First-principles data

formula  space group  functional  remark  magnetic moment per atom [μB/atom]
CsAg3S2  C2/m  r²SCAN  -  0.00
AgCaF4  I4/mcm, No. 140  r²SCAN  -  0.00
GaInAu2  P2_1/m, No. 11  r²SCAN+rVV10  -  0.00
BiInAu  R-3m, No. 166  r²SCAN+rVV10  -  0.00
Th2AsTe2  P-3m1, No. 164  r²SCAN+rVV10  -  0.00
NbHf4C5  R-3m, No. 166  r²SCAN  -  0.00
WNb12Bi3O36  P1, No. 1  r²SCAN  the magnetic order is undecided  0.06
orthorhombic MnErO3  -  r²SCAN+U  4f moments left out  0.80